Calculated properties

formula, system, theory, remark, result
α-cristobalite SiO2(101) surface with 4.9 single silanol groups/nm², "reaction Ge-O-H* + InMe3 → Ge-O-InMe2* + CH4 (next cycle's ligand exchange; following O-H* + GeCl4 → O-GeCl3* + HCl and then O-GeCl3* + H2O → O-GeCl2(OH)* + HCl and then O-GeCl2(OH)* + H2O → O-GeCl(OH)2* + HCl and then O-GeCl(OH)2* + H2O → O-Ge(OH)3* + HCl; the grafted Ge is bonded to one O of the surface), simulation box cross-sectional area: 1.63 nm2", rev-vdW-DF2//r2SCAN+rVV10, r2SCAN+rVV10 missed its lab check on barriers, "barrier height ΔE‡ referenced to the adsorbed reactant state 0.60 eV; saddle-point energy relative to the reactant asymptote -0.15 eV; back-reaction barrier from the surface-bound products 1.52 eV; overall E_a (max. rise from any state to a later state, incl. desorption) 0.60 eV"
β-ZrF4 (-111) surface, "ligand transfer F* + B(CH3)3 → CH3* + BF(CH3)2, which hands CH3 to a top Zr atom (originally bonded to 6 F), periodic surface cell, 1.80 nm² in area", ωB97M-V//r2SCAN+rVV10, r2SCAN+rVV10 missed its lab check on barriers; a lower path may exist, intrinsic barrier from the adsorbed state 0.99 eV; saddle-point energy relative to the separated reactants 0.63 eV; energy barrier of the back reaction from the adsorbed products 0.28 eV; overall activation barrier including product desorption (maximum energy increase from any state to a subsequent one) 1.20 eV